## HfWC2 in #166
r2SCAN meta-GGA results
net magnetic moment: 0.00 μB/atom